With r2SCAN meta-GGA, we obtain for an O atom (bonded to 2 In and 2 Zn; 3.85 Å from the defect) at interstitial H (charge -1; as a hydroxyl; nearest metals Zn at 2.5 Å, Zn at 2.5 Å, In at 2.6 Å, Ga at 2.7 Å and Ga at 2.9 Å) in amorphous InGaZnO₄ with a low mass density of 5.53 g cm⁻³ (remark: such values missed their lab check; a learned potential made the glass; metals trap two of the electrons, and in HSE06 such forms are almost never as stable as charge +1) a C_Q(¹⁷O) of -2.02 MHz and an asymmetry η_Q of the quadrupole coupling tensor of 0.46.